First-principles data

According to mBEEF, the neutral Ga vacancy (VGa) (site 4 of 4) in Ga2AlP3 (gallium aluminum phosphide) [#6] (24 atoms per supercell) (remark: doubtful: the moment doesn't fit the electron count, so bands are partly filled on this k-mesh) has a total spin moment ms of the cell of 1.469 μB and a largest on-site spin moment of 0.182 μB.
At the r2SCAN+SOC level, Zr6C2N [#162] shows an electronic density of states near the Fermi level (within about 0.4 eV) of 0.757 states/eV per atom.
At the SevenNet-0 (machine-learned potential) level, a neutral Co-on-Al antisite defect (CoAl) in intermetallic TiCoNi2Al4 [#123] (32-atom cell, chemical potentials of the pure elements) shows a ΔEf of 0.30 eV.
At the HSE06+D3(BJ) level, InPbTe (indium lead telluride) [#12] shows a calculated band gap of 0.00 eV.
According to r²SCAN, a (110) slab of intermetallic Ti2NbRh3 [#123] (d_slab = 4.1 Å) has an electronic density of states near the Fermi level (within about 0.2 eV) of 1.082 states/eV per atom.
At the DD-r2SCANH level, Mg-site Au (AuMg) in Mg2ZrO4 (magnesium zirconium oxide) [#141] (on 1 of 8 sublattice sites) shows a calculated electronic gap between occupied and empty levels of 3.207 eV, a total spin moment ms of the cell of 1 μB and a largest on-site spin moment of 0.593 μB.
According to WC, vanadium-site Ti (Ti_V) in TaV2 Laves phase [#227] (on 1 of 16 sublattice sites) has an electronic density of states near the Fermi level (within about 0.4 eV) of 1.375 states/eV per atom.
At the BEEF-vdW level, intermetallic La8AgSn2 [#12] (remark: doubtful: it includes the strain energy of another functional's geometry) shows a formation energy of -0.33 eV/atom.
At the HISS level, a (100) slab of Ca4ZnO5 (calcium zinc oxide) [#79] (d_slab = 11.0 Å) shows an electron affinity of 1.00 eV.
At the GGA-PBEsol level, Al-site Au (AuAl) in rhombohedral BiAlO3 (on 1 of 8 sublattice sites) shows a total spin moment ms of the cell of 2 μB and a largest on-site spin moment of 0.850 μB.
According to HSE06, Re substituting for Al in AlSb [F-43m] (1 in 16) has a calculated largest eigenvalue gap in the neighborhood of the Fermi level of 1.248 eV and a calculated electronic gap between occupied and empty levels of 1.248 eV. In experiments on undoped AlSb (zincblende, F-43m), the band gap is 1.58 eV (300 K).
According to r²SCAN, Al-site Ge (GeAl) in intermetallic AgAl4 [#12] (on 1 of 24 sublattice sites) has an electronic density of states near the Fermi level (within about 0.4 eV) of 0.344 states/eV per atom.